Compound; Symmetry; System; Functional; Remark; Result
cubic AuAl2 (gold dialuminide); Fm-3m, no. 225; Hf incorporated on the Al sublattice, element-rich limits at μi = μi(pure element) or where a vacancy formation energy reaches zero, other compounds neglected; r²SCAN; not checked against measurements; "solution energy (Au-rich, Hf from bulk Hf) -0.07 eV; solution energy (Al-rich, Hf from bulk Hf) 0.65 eV"
trigonal W2C (tungsten hemicarbide); P-31m, no. 162; Y incorporated on the W sublattice, element-rich limits at μi = μi(pure element) or where a vacancy formation energy reaches zero, other compounds neglected; r²SCAN; not checked against measurements; "solution energy (W-rich, Y from bulk Y) 0.10 eV; solution energy (C-rich, Y from bulk Y) 0.05 eV"
Ti2AlN; P63/mmc; interstitial Rh; optB86b-vdW on r2SCAN geometries; not checked against measurements; solution energy (against bulk Rh) 0.80 eV
cubic PtAl2 (platinum dialuminide); Fm-3m, no. 225; Cr incorporated on the Pt sublattice, element-rich limits at μi = μi(pure element) or where a vacancy formation energy reaches zero, other compounds neglected; RPBE on r2SCAN geometries; not checked against measurements; "solution energy (Pt-rich, Cr from bulk Cr) 3.96 eV; solution energy (Al-rich, Cr from bulk Cr) 1.32 eV"
interstitial W atom in fluorinated silicate glass (SiOF) containing 7% F; -; in the 0 charge state, mean over the most stable site of each cell; r²SCAN; "not checked against measurements; the glass is a bond-switching model"; "solution energy (against bulk W) 6.05 eV; solution energy (against a free W atom) -1.88 eV"
cubic RhAl (rhodium aluminide); Pm-3m, no. 221; Co incorporated on the Rh sublattice; r²SCAN; not checked against measurements; solution energy (against bulk Co and bulk Rh) 1.30 eV
hexagonal Ta5N6; P63/mcm, no. 193; Rh incorporated on the N sublattice; PBEsol on r2SCAN geometries; not checked against measurements; solution energy (against bulk Rh and N2) 3.74 eV
hexagonal Pd2Si (dipalladium silicide); P-62m, no. 189; Sb incorporated on the Si sublattice, most favorable crystallographically distinct site; optB86b-vdW on r2SCAN geometries; not checked against measurements; solution energy (against bulk Sb and bulk Si) 0.82 eV
cubic HfC (hafnium(IV) carbide); Fm-3m, no. 225; B bound to the C vacancy, relative to the defect-free crystal, B adjacent to 6 Hf, B2H6 as B source and H2 as by-product, pure C as reservoir for the removed C; PBEsol on rescaled r2SCAN geometries; not checked against measurements; "solution energy (without zero-point energy) 1.29 eV; solution energy (with zero-point energy from r2SCAN) 0.96 eV"
Mo2C; Pbcn; F trapped at a vacancy of Mo, F next to 3 Mo and 1 C, including the vacancy's formation, F taken from F2 gas, removed Mo referred to the pure element; r²SCAN; not checked against measurements; "solution energy (without zero-point energy) 0.49 eV; solution energy (with zero-point energy) 0.52 eV"
hexagonal Re (rhenium); P63/mmc, no. 194; bound vacancy–carbon pair, C coordinated by 5 Re, vacancy formation energy included, C referenced to diamond; r2SCAN+rVV10 on rescaled r2SCAN geometries; not checked against measurements; solution energy (without zero-point energy) 2.96 eV
Mo3Si; Pm-3n; Ta on Si's site, rich limits set by the pure elements or spontaneous vacancies, ignoring other compounds; optB86b-vdW on r2SCAN geometries; not checked against measurements; "solution energy (Mo-rich, Ta from bulk Ta) 0.65 eV; solution energy (Si-rich, Ta from bulk Ta) 1.87 eV"
Ta2C; P-3m1; Ga on C's site, rich limits set by the pure elements or spontaneous vacancies, ignoring other compounds; r²SCAN; not checked against measurements; "solution energy (Ta-rich, Ga from bulk Ga) 3.51 eV; solution energy (C-rich, Ga from bulk Ga) 5.71 eV"
hexagonal MoC (molybdenum monocarbide); P-6m2, no. 187; Si incorporated on the Mo sublattice, element-rich limits at μi = μi(pure element) or where a vacancy formation energy reaches zero, other compounds neglected; optB86b-vdW on r2SCAN geometries; not checked against measurements; "solution energy (Mo-rich, Si from bulk Si) 4.01 eV; solution energy (C-rich, Si from bulk Si) 3.56 eV"
orthorhombic Ni2Si (dinickel silicide); Pnma, no. 62; Ca incorporated on the Ni sublattice, most stable of the symmetry-inequivalent sites, chemical-potential limits from the pure elements or the onset of spontaneous vacancies, other compounds neglected; optB86b-vdW on r2SCAN geometries; not checked against measurements; "solution energy (Ni-rich, Ca from bulk Ca) 2.32 eV; solution energy (Si-rich, Ca from bulk Ca) 1.51 eV"
cubic OsAl; Pm-3m, no. 221; Si incorporated on the Os sublattice; RPBE on r2SCAN geometries; not checked against measurements; solution energy (against bulk Si and bulk Os) 0.70 eV
hexagonal Ta2AlC; P63/mmc, no. 194; Y incorporated on the Al sublattice; PBEsol on r2SCAN geometries; not checked against measurements; solution energy (against bulk Y and bulk Al) 1.82 eV
tetragonal WSi2 (tungsten silicide); I4/mmm, no. 139; P bound to the Si vacancy, P adjacent to 5 W and 9 Si, including the cost of creating the Si vacancy, relative to gas-phase P2 and pure silicon; r2SCAN+rVV10 on rescaled r2SCAN geometries; "not checked against measurements; vacancy energies converge slowly with the cell's size in this crystal"; "solution energy (without zero-point energy) -0.68 eV; solution energy (with zero-point energy from r2SCAN) -0.65 eV"
cubic Mo3Al; Pm-3n, no. 223; Bi incorporated on the Mo sublattice, element-rich limits at μi = μi(pure element) or where a vacancy formation energy reaches zero, other compounds neglected; PBEsol on r2SCAN geometries; not checked against measurements; "solution energy (Mo-rich, Bi from bulk Bi) 3.91 eV; solution energy (Al-rich, Bi from bulk Bi) 3.60 eV"
tetragonal Nb4N3; I4/mmm, no. 139; interstitial Na; r²SCAN; not checked against measurements; solution energy (against bulk Na) 7.51 eV
tetragonal Ti2CN; I41/amd, no. 141; Ga incorporated on the N sublattice, alloy with an ordered atomic arrangement; r²SCAN; not checked against measurements; solution energy (against bulk Ga and N2) 6.89 eV
hexagonal NbSi2 (niobium disilicide); P6222, no. 180; Ru incorporated on the Si sublattice, element-rich limits at μi = μi(pure element) or where a vacancy formation energy reaches zero, other compounds neglected; r²SCAN; not checked against measurements; "solution energy (Nb-rich, Ru from bulk Ru) 1.11 eV; solution energy (Si-rich, Ru from bulk Ru) 1.91 eV"
an extra Ir atom in amorphous sp²-bonded BN; -; charge +1, Fermi level at mid-gap, mean over cells' lowest sites; r²SCAN; "not checked against measurements; the glass is a bond-switching model; the guest binds to a flaw of the glass in some cells; the glass settled further in some cells"; "solution energy (against bulk Ir) 3.03 eV; solution energy (against a free Ir atom) -4.08 eV"
cubic WN (tungsten mononitride); Pm-3m, no. 221; Be incorporated on the N sublattice; PBEsol on r2SCAN geometries; not checked against measurements; solution energy (against bulk Be and N2) 1.99 eV